Simulation summary

crystal	space group	case	theory	remark	result
(001)-oriented anatase TiO₂/HfO₂ superlattice	-	5/1 cation-plane period, stress-free, C2, a ≤ b in the ideal anatase frame	PBEsol on r2SCAN+rVV10 geometries	not checked against measurements	mean Born dynamical charge of titanium in the a direction 6.58 e; mean Born charge of titanium in the b direction 6.58 e; average c-axis Born charge of titanium 5.40 e; mean Born dynamical charge of hafnium in the a direction 5.07 e; mean Born charge of hafnium in the b direction 5.07 e; average c-axis Born charge of hafnium 6.12 e
the reaction RhCl(PF3)2* → Rh(PF3)2* + Cl* on Rh(111) precovered with 15.9 Zn per nm²	-	1.57 nm² cell	RPBE//rev-vdW-DF2	-	energy of the activated complex relative to the reactant in the gas phase -1.09 eV; coverage-induced shift of the transition-state energy from its clean-surface value, both relative to the gas phase 0.52 eV
amorphous InGaZnO4 (cooled at 270 K/ps)	-	O atom (neighbours In at 2.06 Å (which has 4 O), In at 2.09 Å (6 O), Zn at 2.14 Å (5 O); 3.47 Å from the defect) at an O vacancy with one H 3.0 Å away (charge 0; as H on metal; the missing O was bonded to 1 In, 1 Ga and 1 Zn; the metals nearest to the vacant site are Zn at 1.7 Å, In at 2.1 Å, Ga at 2.5 Å, Zn at 3.2 Å and Zn at 3.5 Å)	HSE06 on r2SCAN geometries	not checked against measurements; a learned potential made the glass; this form is never the stable one in HSE06	¹⁷O isotropic hfcc -66.0 MHz; smallest-magnitude principal value of the ¹⁷O hyperfine tensor -43.0 MHz; oxygen-17 principal hyperfine parameter A of intermediate magnitude -44.0 MHz; principal ¹⁷O hyperfine coupling constant of largest magnitude -112 MHz
Si₀.₅Ge₀.₅(100)(2×1) with one Cl per dimer atom	-	etch step (*Ge)(*Si)(*SiCl)GeCl + Cl(g) → (*Ge)(*SiCl)GeCl2 + *Si• (Cl• breaking the Ge-Si back bond, from the Ge side), at a site where one Ge atom starts bonded to Cl at 2.16, Si at 2.41, Si at 2.47, Ge at 2.44 Å, 1.22 nm² cell	r2SCAN+rVV10	this method missed its lab check on barriers; one random arrangement of the alloy; other bonds change too; semilocal DFT tends to lower or remove radicals' barriers; the saddle may be that of another motion	forward barrier measured from an intermediate 0.38 eV; reverse activation energy from an intermediate 1.41 eV; effective barrier, defined as the largest rise from any state to a later state 0.38 eV
HfO2	Pca21	Ta on Hf's site, charge -1, spin 1, about C1 symmetry, nucleus: Hf with 7 O at 2.05 to 2.23 Å, 3.42 Å from the atom with the most spin, mean of 2 alike	r2SCAN on HSE06 geometries	the electron may be partly the host's own	Voronoi atomic spin population ρ 0.015 electrons
aqueous cleavage of the Sn-O bond of Sn(CH3)2(OH)-OSn(OH)2CH3 (a cluster model of a tin-oxo resist) by H2O2 (keeping its O-O bond)	-	3 extra explicit H2O, [etchant] = 1 M, incoming ligand coordinates to the metal first	ωB97M-V/C-PCM//B3LYP-D4	this method missed its lab check; rough, as its top isn't a saddle; the metal has fewer neighbors than in many solids, so may react far more easily than its film; the metal may hold too few waters; ωB97M-V's barriers on metals are below measured ones; forms with a further bridge, which can be much lower, were left out	Gibbs free energy barrier at 25 °C (largest rise from the reactants or any preceding minimum) 28.5 kJ/mol; log10 of the pseudo-first-order Eyring rate constant per bond in s⁻¹ at 25 °C and 1 mol/L etchant 7.8
adsorbate-free Cu(100)	-	surface Cu atom (bonded to 8 Cu, and to F of the adsorbate; 0.1 Å above the adsorbate-free surface's top heavy atom; one of 6 alike) beside reacted SF6 (split into F3S (with no bond to the surface) and 3 × F (on Cu)), surface concentration Γ = 0.99 nm⁻²	r2SCAN+rVV10	other products may be lower	shortest Cu-Cu bond distance 2.49 Å; largest bond length d(Cu–Cu) 2.62 Å; d(Cu–F_ads) 2.01 Å
monoclinic ZrO2	P21/c	Sr on Zr's site next to a vacancy of O, charge -1, spin 1/2, on the O site with 3 Zr at a mean 2.09 Å, about C1 symmetry, nucleus: O with 4 Zr at 2.17 to 2.33 Å, 2.18 Å from the atom with the most spin	HSE06 hybrid DFT	-	smallest-magnitude principal value of the ¹⁷O hyperfine tensor -6.93 MHz; oxygen-17 hyperfine interaction tensor eigenvalue with the middle absolute value -7.15 MHz; ¹⁷O principal hyperfine coupling constant (largest in magnitude) -21.3 MHz; core contribution to the ¹⁷O Fermi contact term 2.58 MHz
ferroelectric LiTaO₃	-	Au at an interstitial site	r2SCAN with HSE06 band edges	a further charge may be stable; a lower state may be missing; the guest may have taken a host atom's site	most positive stable charge 5 e
unsupported ultrathin film of rutile-phase GeO₂ (P42/mnm) consisting of 6 cation planes parallel to (110)	-	2×1, no adsorbates, 2 Sc_Ge + 1 V_O / 36 Å², dopants in the outermost cation layer	PBEsol on r2SCAN+rVV10 geometries	the same calculation in r2SCAN+rVV10 missed its lab check	segregation energy relative to the film midplane, with E_seg < 0 meaning segregation is favourable -1.232 eV per Sc
amorphous ternary oxide containing indium and zinc in a mole ratio of 1 to 5	-	Zn atom (bonded to 4 O; 3.56 Å from the defect) at an O vacancy (charge +2; the missing O was bonded to 1 In and 3 Zn; nearest metals Zn at 2.0 Å, Zn at 2.2 Å, Zn at 2.5 Å, In at 2.6 Å and In at 3.3 Å)	HSE06 on r2SCAN geometries	such values missed their lab check; a learned potential made the glass	⁶⁷Zn NMR quadrupolar coupling parameter C_Q 28.2 MHz
Ga–P bond oxidation in Ga(OH)₂(H₂O)-PH₂ (GaP cluster model) by aqueous H₂O₂	-	reactants plus 2 explicit H2O, etchant conc. 1 M, multistep oxidative route	ωB97M-V/SMD//B3LYP-D4	this method missed its lab check; includes the metal's uptake of water; the metal may hold too few waters	Gibbs free energy of the reactant complex relative to the separated reactants at 25 °C -2.8 kJ/mol; free energy of activation from the separated reactants to the first transition state at 25 °C (Ga–O bond formation with 2 hydrogen transfers) 45.8 kJ/mol; relative Gibbs energy of intermediate 1 (bond intact, new group other than H2O on the metal center, 25 °C, separated reactants = 0) 3.1 kJ/mol; Gibbs free energy of TS2 (2 H transfers) relative to the separated reactants at 25 °C 71.4 kJ/mol; ΔG of the second intermediate vs. separated reactants (bond intact, new ligand other than H2O on the metal, 25 °C) 18.8 kJ/mol; Gibbs free energy of the product complex relative to the separated reactants at 25 °C -344.7 kJ/mol